Within r²SCAN, Ca3TaNb3N8 (R-3m) is found to have a states at Fermi level with spin-orbit coupling of 0.25 per eV per atom and a cohesive energy with spin-orbit coupling of 6.07 eV/atom.
Within r²SCAN, Zr2AuIn (P4/mmm) is found to have a states at Fermi level with spin-orbit coupling of 0.77 per eV per atom.
YIrPdSi2 (I-4m2) was studied in r²SCAN, where its states at Fermi level with spin-orbit coupling equals 0.50 per eV per atom.
Cu2Au6Al (P42/mnm) was studied in r²SCAN, where its states at Fermi level with spin-orbit coupling equals 0.29 per eV per atom.
Within r²SCAN, Mg3AgAu4 (P4/mmm) is found to have a states at Fermi level with spin-orbit coupling of 0.26 per eV per atom.
Ag3Au7Zn2 (P2/m) was studied in r²SCAN, where its states at Fermi level with spin-orbit coupling equals 0.28 per eV per atom.
V2Te3Se (Pm) was studied in r2SCAN+rVV10, where its states at Fermi level with spin-orbit coupling equals 0.44 per eV per atom.
Hf5Ge3N (P63/mcm) was studied in r²SCAN, where its states at Fermi level with spin-orbit coupling equals 0.33 per eV per atom.
Sc7Bi (Fm-3m) was studied in r²SCAN, where its states at Fermi level with spin-orbit coupling equals 1.02 per eV per atom.
Pd2AuGa8 (C2/m) was studied in r²SCAN, where its states at Fermi level with spin-orbit coupling equals 0.18 per eV per atom.
Within r²SCAN, La2AgSn3 (Fmmm) is found to have a states at Fermi level with spin-orbit coupling of 0.35 per eV per atom.
Within r²SCAN, Ta10W (C2/m) is found to have a states at Fermi level with spin-orbit coupling of 1.13 per eV per atom and a cohesive energy with spin-orbit coupling of 7.54 eV/atom.
Heusler Ru2TaGa (Fm-3m) was studied in r²SCAN, where its states at Fermi level with spin-orbit coupling equals 0.017 per eV per atom.
TaV4Mo5 (P4/mmm) was studied in r²SCAN, where its states at Fermi level with spin-orbit coupling equals 0.65 per eV per atom.
Within r²SCAN, Y6As2P3Te (C2/m) is found to have a states at Fermi level with spin-orbit coupling of 0.17 per eV per atom.
Within r²SCAN, TiPdPtIn (F-43m) is found to have a states at Fermi level with spin-orbit coupling of 0.75 per eV per atom.
La3SnO (C2/m) was studied in r2SCAN+rVV10, where its states at Fermi level with spin-orbit coupling equals 0.59 per eV per atom.
Within r²SCAN, Mg4NiBi2 (I4/mcm) is found to have a states at Fermi level with spin-orbit coupling of 0.38 per eV per atom.
Within r²SCAN, Ta6PdAu (Pm-3) is found to have a states at Fermi level with spin-orbit coupling of 1.38 per eV per atom.
Cu4Au3Ga4 (P1) was studied in r²SCAN, where its states at Fermi level with spin-orbit coupling equals 0.28 per eV per atom.
Within r²SCAN, Hf2CuB2 (Cmmm) is found to have a states at Fermi level with spin-orbit coupling of 0.35 per eV per atom and a cohesive energy with spin-orbit coupling of 6.34 eV/atom.
Within r²SCAN, Fe5Ni2Ir (I4/mmm) is found to have a states at Fermi level with spin-orbit coupling of 0.74 per eV per atom and a cohesive energy with spin-orbit coupling of 4.89 eV/atom.
Within r²SCAN, Sc2IrPt3Sn4 (P-4m2) is found to have a states at Fermi level with spin-orbit coupling of 0.56 per eV per atom.
Hf3Ti2Rh3 (P63/mcm) was studied in r²SCAN, where its states at Fermi level with spin-orbit coupling equals 0.87 per eV per atom and its cohesive energy with spin-orbit coupling equals 6.12 eV/atom.
CsOsTaO6 (Imma) was studied in r²SCAN, where its states at Fermi level with spin-orbit coupling equals 0.50 per eV per atom.
Within r2SCAN+rVV10, Ba6PtSb2N (P21/c) is found to have a states at Fermi level with spin-orbit coupling of 0.28 per eV per atom.
ZrMn6Sn4Ge2 (P6/mmm) was studied in r²SCAN, where its states at Fermi level with spin-orbit coupling equals 0.79 per eV per atom.
La2CoZnBi (P4/mmm) was studied in r2SCAN+rVV10, where its states at Fermi level with spin-orbit coupling equals 0.33 per eV per atom.
Within r²SCAN, CoPdSn4 (R-3m) is found to have a states at Fermi level with spin-orbit coupling of 0.33 per eV per atom.
Fe8Pt (I4/mmm) was studied in r²SCAN, where its states at Fermi level with spin-orbit coupling equals 0.42 per eV per atom and its cohesive energy with spin-orbit coupling equals 4.77 eV/atom.
CaAg4Bi (F-43m) was studied in r²SCAN, where its states at Fermi level with spin-orbit coupling equals 0.41 per eV per atom.
Within r²SCAN, Ti3WGa2 (P4/mmm) is found to have a states at Fermi level with spin-orbit coupling of 0.48 per eV per atom.